Crystal; Symmetry; Case; Theory; Remark; Result
hexagonal RuPt; P-6m2; (11-20) slab, film thickness 4.1 Å; rMS-RPBEl; -; near-Fermi-level density of states (DOS, window half-width ≈ 0.2 eV) 1.740 states/eV per atom
hexagonal CoPt5; P-62m; (10-10) slab, film thickness 8.2 Å; WC; doubtful: it includes the strain energy of another functional's geometry; E_surf 2.42 J m⁻²
V5S8; C2/m; Hf substituting for V (site 1 of 3), 1 in 10; DFT (PBEsol); -; substitutional energy -1.16 eV
Fe4Pt2Pd5Ni5; Cm; -; r2SCAN meta-GGA; -; "near-Fermi-level density of states (DOS, window half-width ≈ 0.4 eV) 0.659 states/eV per atom; spin polarization near EF -59.85 %; max. atomic spin moment ms 3.393 μ_B"
2H-niobium disulfide; -; Ge replacing S, site fraction 1/16; rVV10; -; near-Fermi-level density of states (DOS, window half-width ≈ 0.4 eV) 0.575 states/eV per atom
chalcopyrite BeGeN2; -; (110) slab, film thickness 8.9 Å; DFT (PBEsol); -; ionisation energy 6.01 eV
orthorhombic WMoIrAg; Pmm2; -; MACE-MPA-0 (machine-learned potential); -; lowest optical phonon frequency at Γ (imaginary shown as negative) 40.47 cm^-1
triclinic WCr5; P-1; -; HISS+SOC; -; calculated Eg 0.00 eV